Calculated properties

Compound; Symmetry; Functional; Bandgap calculated with spin–orbit coupling (SOC) [eV]
Al2Zn2Au5; C2/m; r2SCAN; 0.00
ordered HgTe0.25Se0.5S0.25; I-42m; HSE06; 0.00
Ta10FeBa4O30; Imm2; r2SCAN+U; 2.09
Ti4C2BiAs; P-6m2; r2SCAN; 0.00